When CoVO(PO$_{4}$) [C2/c, monoclinic] is calculated with DFT-PBEsol, the ΔH$_{f}$ is -1.92 eV atom⁻¹.
We ran DFT-HSE06 on NaBa$_{4}$Sb$_{3}$O$_{12}$ [Im$\bar{3}$m, cubic] and found that its ΔH$_{f}$ is -2.17 eV atom⁻¹.